Relaxed structures from a DFT study of Ni on Si's site at the Si core of the Frank partial of vacancy type in SiC (P63mc)

They can include metastable forms and reference structures, such as a clean host or a free molecule. Learned potentials proposed many of the starting structures, and made any amorphous part.

The defect in the dipole's cell (C360NiSi359, charge -2), relaxed in r2SCAN:
720
Lattice="15.9459 -19.0004 0.0069 16.0182 19.0004 0.1043 0 0 12.3107" pbc="T T T"
Si 21.27 -10.871 0.047
C 15.937 -9.074 0.031
Si 19.475 -8.426 0.048
C 14.19 -6.493 0.048
C 21.255 -8.984 0.055
Si 24.796 -8.002 0.074
C 19.477 -6.543 0.065
C 24.793 -6.13 0.076
Si 15.977 -5.93 0.062
Si 21.232 -5.845 0.069
Si 26.491 -5.171 0.09
C 16.019 -4.061 0.091
C 21.239 -3.993 0.079
C 10.703 -3.715 0.064
Si 17.787 -3.436 0.092
Si 12.542 -3.34 0.094
C 26.44 -3.204 0.1
C 17.854 -1.566 0.118
Si 16.122 -0.936 0.135
Si 21.34 -0.92 0.084
C 21.264 0.91 0.105
Si 19.542 1.539 0.124
C 8.988 2.87 0.117
C 14.287 3.414 0.148
C 19.489 3.411 0.118
Si 10.732 3.756 0.147
Si 21.266 3.928 0.11
Si 16.03 4.057 0.132
C 10.689 5.616 0.112
Si 7.124 5.759 0.067
C 21.285 5.809 0.1
C 16.008 5.933 0.111
Si 12.457 6.39 0.112
Si 17.774 6.563 0.103
C 7.133 7.667 0.066
C 12.466 8.27 0.094
C 17.768 8.459 0.088
Si 10.659 8.708 0.088
Si 15.992 9.082 0.089
C 10.66 10.592 0.075
C 12.68 -1.513 0.17
Si 10.973 -0.868 0.224
C 16.11 0.93 0.16
Si 14.381 1.552 0.187
C 11.035 0.92 0.282
Si 9.217 1.027 0.392
Si 6.359 0.227 1.227
C 7.997 -3.327 1.41
Si 4.461 -2.311 1.428
C 4.502 -0.36 1.355
Si 0.814 0.325 1.449
C 16.808 -16.749 1.487
C 18.632 -14.196 1.527
C 13.263 -14.023 1.519
Si 15.051 -13.479 1.526
C 15.053 -11.564 1.549
C 9.732 -11.126 1.529
Si 13.288 -10.833 1.544
C 7.945 -8.408 1.509
Si 11.512 -8.161 1.544
C 6.165 -5.687 1.483
Si 7.969 -5.237 1.468
C 2.636 -2.906 1.459
C 25.625 0.49 1.543
C 6.356 2.288 1.483
Si 2.68 2.881 1.48
Si 20.416 -13.511 1.552
C 20.409 -11.581 1.576
Si 18.614 -10.99 1.565
C 18.6 -9.093 1.581
C 13.266 -8.939 1.558
C 23.926 -8.726 1.605
Si 16.831 -8.455 1.577
Si 22.123 -8.276 1.596
C 16.839 -6.568 1.598
C 22.122 -6.407 1.607
C 11.515 -6.275 1.558
Si 18.607 -5.931 1.606
Si 13.334 -5.837 1.588
Si 23.866 -5.631 1.607
C 18.636 -4.063 1.627
C 13.389 -3.987 1.628
C 23.834 -3.8 1.61
Si 15.174 -3.42 1.635
Si 20.393 -3.393 1.625
Si 9.814 -3.016 1.606
C 29.12 -2.918 1.596
Si 25.358 -2.666 1.606
C 20.474 -1.539 1.645
Ni 23.966 -0.539 1.601
C 30.94 -0.3 1.577
Si 27.392 0.54 1.579
C 27.455 2.548 1.605
Si 29.24 3.048 1.604
Si 8.04 3.316 1.63
C 22.119 3.264 1.644
Si 23.893 3.715 1.614
C 8.034 5.228 1.617
C 23.942 5.586 1.619
C 18.643 5.921 1.642
Si 25.755 5.964 1.622
Si 9.779 6.114 1.643
Si 15.125 6.543 1.647
Si 20.426 6.475 1.633
C 9.799 7.999 1.628
Si 7.985 8.396 1.607
C 15.119 8.431 1.63
C 20.421 8.367 1.622
Si 23.996 8.694 1.62
Si 13.326 8.962 1.629
Si 18.66 9.064 1.623
C 13.313 10.864 1.614
C 18.645 10.967 1.61
Si 11.503 11.344 1.609
Si 22.204 11.397 1.607
Si 16.861 11.632 1.61
C 11.487 13.267 1.601
C 16.846 13.554 1.596
Si 13.217 14.115 1.598
Si 18.642 14.168 1.587
Si 14.984 16.762 1.58
C 15.262 -1.556 1.673
Si 13.54 -0.915 1.706
Si 18.728 -0.941 1.655
C 13.555 0.928 1.735
C 18.702 0.924 1.679
Si 22.208 1.363 1.662
Si 16.964 1.558 1.689
C 11.674 3.327 1.696
C 16.893 3.437 1.67
Si 13.407 3.997 1.682
Si 18.648 4.041 1.657
C 13.369 5.851 1.654
C 9.943 -1.181 1.792
Si 11.82 1.511 1.794
C 8.759 -0.071 2.042
C 7.283 -0.566 2.613
Si 7.181 -2.518 2.904
Si 3.578 0.305 2.931
C 14.083 -16.685 3.038
Si 15.899 -16.094 3.036
Si 8.846 -7.868 3.047
C 8.83 -5.964 3.024
Si 5.314 -4.959 3.015
C 5.349 -3.011 2.976
C 1.741 -0.325 2.977
Si 24.747 1.106 3.021
C 3.601 2.239 3.01
Si 5.413 2.912 3.032
C 15.932 -14.167 3.06
Si 17.726 -13.551 3.071
Si 12.388 -13.314 3.061
C 17.726 -11.633 3.098
C 12.386 -11.397 3.079
Si 15.949 -10.967 3.093
Si 21.27 -10.871 3.122
Si 10.636 -10.591 3.07
C 15.937 -9.073 3.111
C 21.255 -8.984 3.128
C 10.6 -8.694 3.076
Si 14.178 -8.372 3.103
Si 19.475 -8.426 3.125
Si 24.796 -8.002 3.14
C 14.19 -6.493 3.125
C 19.477 -6.543 3.143
C 24.793 -6.13 3.138
Si 15.978 -5.93 3.14
Si 21.233 -5.845 3.148
Si 10.657 -5.581 3.096
Si 26.492 -5.173 3.125
C 10.703 -3.715 3.141
C 26.442 -3.205 3.111
Si 28.167 -2.294 3.13
C 28.18 -0.26 3.138
Si 30.021 0.358 3.133
C 24.706 2.989 3.139
Si 26.568 3.283 3.139
C 5.393 4.877 3.083
Si 7.124 5.759 3.144
C 7.133 7.667 3.143
C 10.66 10.592 3.145
C 21.307 10.829 3.147
Si 14.174 11.569 3.149
Si 19.542 11.575 3.145
C 14.15 13.506 3.137
C 19.531 13.498 3.129
Si 15.932 14.191 3.133
C 15.915 16.118 3.119
Si 17.736 16.749 3.102
C 16.02 -4.061 3.169
C 21.241 -3.992 3.164
Si 17.787 -3.436 3.169
Si 12.542 -3.34 3.171
Si 22.978 -3.259 3.152
C 17.855 -1.566 3.193
C 12.679 -1.513 3.246
C 23.096 -1.42 3.218
Si 16.123 -0.936 3.209
Si 21.349 -0.923 3.204
C 16.114 0.93 3.227
Si 19.563 1.538 3.223
C 8.988 2.87 3.194
C 14.288 3.414 3.223
C 19.495 3.41 3.197
Si 10.731 3.756 3.223
Si 21.272 3.926 3.18
Si 16.031 4.056 3.206
C 26.606 5.217 3.16
C 10.689 5.616 3.188
C 21.287 5.807 3.167
C 16.008 5.933 3.186
Si 23.085 6.285 3.154
Si 12.457 6.39 3.188
Si 17.774 6.563 3.178
C 23.081 8.172 3.157
C 12.466 8.27 3.171
C 17.768 8.458 3.163
Si 10.659 8.708 3.163
Si 21.327 8.931 3.157
Si 15.993 9.081 3.165
C 15.975 10.985 3.151
Si 10.973 -0.869 3.301
C 21.307 0.911 3.255
Si 14.383 1.552 3.258
C 11.034 0.92 3.358
Si 9.217 1.027 3.469
Si 6.359 0.227 4.305
C 4.502 -0.36 4.434
Si 7.969 -5.237 4.545
C 7.997 -3.327 4.488
C 2.636 -2.907 4.537
Si 4.461 -2.311 4.506
Si 0.813 0.323 4.533
C 16.806 -16.752 4.568
C 18.631 -14.197 4.606
C 13.246 -14.043 4.597
Si 15.041 -13.491 4.602
Si 20.416 -13.511 4.629
C 15.048 -11.572 4.626
C 9.733 -11.121 4.607
Si 18.614 -10.991 4.643
Si 13.287 -10.832 4.621
C 13.266 -8.938 4.635
C 7.945 -8.407 4.586
Si 11.512 -8.16 4.621
C 11.514 -6.275 4.635
C 6.165 -5.688 4.561
C 6.356 2.288 4.561
Si 2.678 2.88 4.56
C 20.409 -11.581 4.653
C 18.6 -9.094 4.659
C 23.927 -8.729 4.679
Si 16.83 -8.455 4.655
Si 22.119 -8.29 4.673
C 16.839 -6.569 4.676
C 22.114 -6.429 4.684
Si 18.606 -5.933 4.683
Si 13.334 -5.837 4.666
Si 23.86 -5.685 4.685
C 18.632 -4.065 4.705
C 13.388 -3.987 4.706
C 23.834 -3.88 4.689
Si 15.173 -3.419 4.711
Si 20.386 -3.397 4.704
Si 9.814 -3.016 4.683
Si 25.474 -2.935 4.695
C 29.116 -2.924 4.671
C 15.261 -1.555 4.748
C 20.45 -1.545 4.736
Si 24.183 -1.092 4.679
Si 18.71 -0.939 4.737
C 30.938 -0.304 4.666
C 25.344 0.405 4.653
Si 27.243 0.508 4.66
C 27.393 2.504 4.683
Si 29.207 3.018 4.681
Si 8.04 3.316 4.708
C 22.097 3.329 4.741
C 16.889 3.439 4.745
Si 23.889 3.738 4.686
Si 18.644 4.044 4.733
C 8.034 5.228 4.695
C 23.943 5.603 4.686
C 13.369 5.85 4.73
C 18.642 5.923 4.717
Si 25.758 5.972 4.7
Si 9.78 6.113 4.72
Si 15.125 6.542 4.723
Si 20.425 6.478 4.705
C 9.801 7.998 4.704
Si 7.986 8.394 4.683
C 15.12 8.431 4.707
C 20.422 8.369 4.696
Si 23.997 8.696 4.696
Si 13.327 8.96 4.707
Si 18.66 9.065 4.699
C 13.313 10.862 4.69
C 18.644 10.967 4.687
Si 11.503 11.339 4.677
Si 22.204 11.397 4.684
Si 16.861 11.632 4.687
C 11.482 13.266 4.66
C 16.845 13.554 4.673
Si 13.215 14.11 4.672
Si 18.642 14.167 4.664
Si 14.981 16.758 4.659
Si 13.539 -0.915 4.781
C 13.554 0.928 4.807
C 18.679 0.926 4.751
Si 16.95 1.56 4.76
C 11.674 3.327 4.772
Si 13.406 3.997 4.758
C 9.944 -1.181 4.87
Si 11.82 1.511 4.869
Si 22.172 1.473 4.867
C 8.759 -0.071 5.12
C 7.283 -0.566 5.69
Si 7.181 -2.519 5.982
Si 3.578 0.303 6.009
C 14.06 -16.696 6.114
Si 15.886 -16.101 6.112
C 15.925 -14.174 6.138
Si 17.721 -13.555 6.148
Si 12.387 -13.312 6.139
Si 10.638 -10.589 6.148
Si 8.846 -7.868 6.125
C 8.83 -5.964 6.102
Si 5.314 -4.959 6.093
C 5.349 -3.012 6.054
C 1.74 -0.327 6.056
Si 24.469 1.24 6.1
C 3.6 2.237 6.088
Si 5.413 2.911 6.11
C 17.724 -11.636 6.175
C 12.388 -11.394 6.157
Si 15.946 -10.971 6.17
Si 21.27 -10.875 6.201
C 15.936 -9.076 6.188
C 21.254 -8.991 6.207
C 10.6 -8.693 6.154
Si 14.177 -8.372 6.181
Si 19.475 -8.429 6.203
Si 24.799 -8.02 6.223
C 14.19 -6.494 6.203
C 19.477 -6.545 6.221
C 24.799 -6.155 6.223
Si 15.976 -5.931 6.217
Si 21.234 -5.855 6.225
Si 10.657 -5.582 6.174
Si 26.515 -5.232 6.223
C 16.017 -4.062 6.246
C 21.242 -3.997 6.239
C 10.703 -3.715 6.218
Si 17.782 -3.437 6.246
Si 12.542 -3.339 6.249
Si 22.984 -3.301 6.229
C 26.491 -3.313 6.226
Si 28.163 -2.323 6.214
C 23.128 -1.414 6.243
C 28.098 -0.276 6.206
Si 29.981 0.35 6.203
C 24.709 3.071 6.223
Si 26.55 3.298 6.226
C 5.392 4.876 6.161
C 26.611 5.229 6.237
Si 7.124 5.758 6.222
C 21.278 5.831 6.249
Si 23.083 6.291 6.233
C 7.134 7.665 6.22
C 23.082 8.176 6.234
C 12.47 8.266 6.249
C 17.769 8.459 6.241
Si 10.663 8.704 6.24
Si 21.326 8.932 6.234
Si 15.993 9.08 6.242
C 10.666 10.585 6.223
C 21.306 10.829 6.225
C 15.975 10.983 6.228
Si 14.173 11.565 6.227
Si 19.541 11.575 6.223
C 14.147 13.502 6.214
C 19.531 13.498 6.206
Si 15.93 14.188 6.21
C 15.913 16.115 6.197
Si 17.735 16.747 6.18
C 17.843 -1.567 6.272
C 12.679 -1.512 6.323
Si 16.114 -0.935 6.288
Si 21.329 -0.917 6.271
C 16.101 0.931 6.301
C 21.213 0.907 6.338
Si 19.505 1.541 6.304
Si 14.375 1.553 6.334
C 8.989 2.871 6.272
C 14.285 3.415 6.299
C 19.481 3.416 6.276
Si 10.732 3.756 6.301
Si 21.25 3.963 6.271
Si 16.028 4.057 6.283
C 10.69 5.616 6.266
C 16.008 5.933 6.263
Si 12.459 6.387 6.266
Si 17.774 6.565 6.255
Si 10.973 -0.868 6.378
C 11.035 0.921 6.435
Si 9.218 1.027 6.546
Si 6.36 0.226 7.382
C 4.504 -0.361 7.511
C 16.799 -16.755 7.643
C 6.165 -5.688 7.638
Si 7.969 -5.237 7.623
C 7.997 -3.327 7.566
C 2.635 -2.908 7.614
Si 4.461 -2.312 7.583
Si 0.804 0.32 7.605
C 6.357 2.288 7.638
Si 2.675 2.878 7.636
C 18.628 -14.199 7.683
C 13.243 -14.046 7.674
Si 15.037 -13.494 7.681
Si 20.414 -13.513 7.707
C 15.047 -11.574 7.704
C 20.408 -11.584 7.732
C 9.734 -11.119 7.684
Si 18.612 -10.993 7.72
Si 13.288 -10.832 7.7
C 18.599 -9.095 7.736
C 13.265 -8.938 7.714
Si 16.829 -8.457 7.732
C 7.945 -8.407 7.665
Si 11.512 -8.16 7.699
C 11.514 -6.275 7.714
Si 13.334 -5.838 7.744
C 30.918 -0.309 7.734
C 25.245 0.463 7.706
Si 27.177 0.515 7.734
Si 18.641 14.167 7.742
Si 14.978 16.754 7.736
C 23.928 -8.736 7.761
Si 22.12 -8.295 7.752
C 16.838 -6.57 7.753
C 22.115 -6.432 7.762
Si 18.605 -5.934 7.761
Si 23.864 -5.696 7.763
C 18.631 -4.066 7.781
C 13.387 -3.987 7.784
C 23.837 -3.885 7.766
Si 15.172 -3.419 7.789
Si 20.384 -3.404 7.78
Si 9.814 -3.016 7.761
Si 25.481 -2.946 7.764
C 29.118 -2.93 7.753
C 15.256 -1.554 7.827
C 20.454 -1.553 7.798
Si 24.192 -1.081 7.756
Si 18.704 -0.939 7.81
C 18.641 0.924 7.829
Si 16.927 1.56 7.84
C 27.378 2.506 7.76
Si 29.194 3.014 7.761
Si 8.041 3.316 7.786
C 22.085 3.343 7.807
C 16.881 3.44 7.824
Si 23.879 3.754 7.773
Si 13.406 3.997 7.837
Si 18.635 4.048 7.813
C 8.035 5.228 7.773
C 23.938 5.615 7.772
C 13.37 5.849 7.808
C 18.639 5.927 7.796
Si 25.757 5.975 7.779
Si 9.782 6.113 7.798
Si 15.127 6.541 7.801
Si 20.421 6.489 7.788
C 9.803 7.997 7.783
Si 7.987 8.39 7.763
C 15.124 8.428 7.785
C 20.42 8.376 7.776
Si 23.996 8.695 7.776
Si 13.331 8.955 7.785
Si 18.659 9.067 7.778
C 13.319 10.853 7.769
C 18.643 10.968 7.765
Si 11.509 11.322 7.765
Si 22.203 11.397 7.763
Si 16.859 11.631 7.765
C 11.494 13.234 7.758
C 16.844 13.553 7.751
Si 13.216 14.1 7.755
C 9.945 -1.181 7.948
Si 13.536 -0.914 7.86
C 13.553 0.929 7.887
Si 11.819 1.512 7.948
Si 22.136 1.477 7.887
C 11.673 3.328 7.851
C 8.761 -0.07 8.198
C 7.284 -0.566 8.768
C 5.349 -3.012 9.132
Si 7.181 -2.519 9.06
C 1.74 -0.327 9.127
Si 3.578 0.303 9.084
C 14.058 -16.696 9.189
Si 15.885 -16.101 9.188
C 15.924 -14.174 9.215
Si 17.721 -13.555 9.226
Si 12.384 -13.313 9.217
C 12.388 -11.395 9.235
Si 15.946 -10.972 9.248
Si 10.637 -10.59 9.226
C 10.6 -8.693 9.233
Si 8.846 -7.869 9.204
C 8.83 -5.964 9.18
Si 5.314 -4.959 9.17
C 3.6 2.237 9.164
Si 5.413 2.911 9.187
C 5.392 4.876 9.238
C 17.723 -11.636 9.253
Si 21.27 -10.875 9.279
C 15.936 -9.077 9.265
C 21.254 -8.991 9.286
Si 14.177 -8.372 9.259
Si 19.475 -8.429 9.281
Si 24.799 -8.019 9.303
C 14.189 -6.494 9.281
C 19.476 -6.545 9.298
C 24.799 -6.155 9.304
Si 15.976 -5.931 9.295
Si 21.233 -5.855 9.303
Si 10.657 -5.582 9.252
Si 26.514 -5.23 9.306
C 16.016 -4.062 9.323
C 21.241 -3.997 9.314
C 10.703 -3.715 9.297
Si 17.782 -3.437 9.324
Si 12.542 -3.339 9.327
Si 22.982 -3.299 9.304
C 26.488 -3.311 9.301
Si 28.16 -2.322 9.291
C 17.841 -1.567 9.345
C 23.123 -1.413 9.282
Si 21.321 -0.916 9.333
C 28.088 -0.276 9.271
Si 29.975 0.351 9.272
Si 24.41 1.238 9.274
C 8.989 2.87 9.35
C 24.704 3.07 9.305
Si 26.542 3.292 9.306
Si 21.246 3.964 9.342
C 26.609 5.226 9.315
C 10.69 5.616 9.345
Si 7.124 5.758 9.3
C 21.277 5.832 9.329
C 16.008 5.933 9.344
Si 23.082 6.29 9.319
Si 12.459 6.387 9.345
Si 17.774 6.565 9.335
C 7.134 7.665 9.3
C 23.081 8.176 9.316
C 12.47 8.266 9.327
C 17.769 8.46 9.32
Si 10.663 8.704 9.322
Si 21.326 8.932 9.316
Si 15.993 9.08 9.321
C 10.666 10.585 9.308
C 21.306 10.829 9.304
C 15.974 10.984 9.307
Si 14.173 11.565 9.306
Si 19.541 11.575 9.301
C 14.147 13.502 9.296
C 19.531 13.498 9.284
Si 15.93 14.188 9.289
C 15.913 16.115 9.274
Si 17.735 16.747 9.256
C 12.68 -1.512 9.403
Si 16.113 -0.934 9.365
C 16.098 0.931 9.388
C 21.175 0.904 9.364
Si 19.484 1.542 9.366
Si 14.373 1.553 9.417
C 14.284 3.415 9.38
C 19.476 3.417 9.351
Si 10.732 3.756 9.38
Si 16.027 4.058 9.364
Si 10.973 -0.868 9.457
C 11.036 0.921 9.514
Si 9.218 1.027 9.625
Si 6.359 0.227 10.46
C 7.997 -3.327 10.643
C 4.502 -0.36 10.588
C 16.805 -16.752 10.718
C 7.945 -8.408 10.743
C 6.165 -5.688 10.716
Si 7.969 -5.237 10.701
C 2.636 -2.907 10.691
Si 4.461 -2.311 10.66
Si 0.811 0.322 10.676
C 6.356 2.288 10.716
Si 2.678 2.879 10.712
C 18.631 -14.197 10.76
C 13.245 -14.045 10.752
Si 15.04 -13.492 10.759
Si 20.415 -13.512 10.784
C 15.048 -11.572 10.783
C 20.409 -11.582 10.81
C 9.733 -11.123 10.762
Si 18.614 -10.991 10.797
Si 13.287 -10.833 10.777
C 18.6 -9.094 10.814
C 13.265 -8.939 10.792
C 23.927 -8.729 10.842
Si 16.83 -8.456 10.809
Si 22.119 -8.29 10.83
Si 11.512 -8.16 10.777
C 16.838 -6.569 10.83
C 22.114 -6.428 10.84
C 11.514 -6.275 10.791
Si 18.605 -5.933 10.839
Si 13.334 -5.837 10.822
Si 23.86 -5.683 10.841
C 23.832 -3.877 10.843
Si 9.814 -3.016 10.839
Si 25.467 -2.922 10.833
C 29.115 -2.924 10.833
Si 24.164 -1.076 10.833
C 30.935 -0.305 10.799
C 25.316 0.417 10.769
Si 27.222 0.506 10.816
Si 22.162 1.459 10.836
C 27.388 2.502 10.839
Si 29.202 3.016 10.84
Si 7.986 8.394 10.842
C 13.313 10.862 10.848
C 18.644 10.967 10.843
Si 22.204 11.397 10.841
Si 16.86 11.632 10.843
C 16.845 13.554 10.829
Si 13.215 14.11 10.836
Si 18.642 14.167 10.82
Si 14.98 16.758 10.813
C 18.63 -4.066 10.857
C 13.388 -3.987 10.862
Si 15.174 -3.419 10.868
Si 20.383 -3.399 10.857
C 15.261 -1.554 10.907
C 20.442 -1.549 10.862
Si 13.539 -0.915 10.94
Si 18.705 -0.938 10.883
C 18.656 0.925 10.912
Si 16.937 1.56 10.924
Si 8.04 3.316 10.864
C 11.674 3.327 10.93
C 22.088 3.329 10.867
C 16.885 3.439 10.904
Si 23.881 3.729 10.855
Si 13.406 3.997 10.916
Si 18.64 4.046 10.892
C 8.035 5.228 10.851
C 23.94 5.599 10.859
C 13.37 5.85 10.888
C 18.64 5.925 10.876
Si 25.755 5.969 10.857
Si 9.78 6.113 10.876
Si 15.125 6.542 10.88
Si 20.424 6.48 10.872
C 9.801 7.998 10.862
C 15.12 8.431 10.864
C 20.421 8.371 10.858
Si 23.996 8.695 10.855
Si 13.327 8.96 10.863
Si 18.66 9.065 10.857
Si 11.503 11.34 10.852
C 11.482 13.266 10.854
C 9.944 -1.181 11.026
C 13.555 0.929 10.97
Si 11.82 1.511 11.028
C 8.76 -0.07 11.276
C 7.283 -0.565 11.846
Si 7.181 -2.518 12.137
Si 5.314 -4.959 12.248
C 5.349 -3.011 12.209
C 1.74 -0.325 12.206
Si 3.577 0.304 12.162
C 3.601 2.239 12.242
C 14.082 -16.686 12.264
Si 15.898 -16.095 12.264
C 15.932 -14.168 12.293
Si 17.725 -13.551 12.302
Si 12.386 -13.315 12.294
C 17.726 -11.633 12.33
C 12.386 -11.397 12.312
Si 15.949 -10.967 12.325
Si 10.636 -10.592 12.303
C 10.599 -8.694 12.31
Si 14.177 -8.372 12.336
Si 8.846 -7.868 12.281
C 8.83 -5.964 12.258
Si 10.657 -5.581 12.33
C 23.085 -1.416 12.309
C 28.18 -0.263 12.337
Si 30.019 0.357 12.341
Si 5.413 2.912 12.264
C 5.393 4.877 12.316
Si 17.736 16.749 12.334
Si 22.975 -3.256 12.381
Si 28.166 -2.292 12.373
Si 24.689 1.113 12.394
C 24.704 2.999 12.391
Si 26.563 3.28 12.389
C 26.605 5.217 12.391
Si 23.084 6.282 12.396
C 23.081 8.171 12.393
Si 21.327 8.931 12.393
C 21.307 10.829 12.382
C 15.974 10.985 12.385
Si 14.174 11.569 12.384
Si 19.542 11.574 12.379
C 14.15 13.507 12.373
C 19.531 13.498 12.362
Si 15.932 14.191 12.366
C 15.915 16.118 12.351
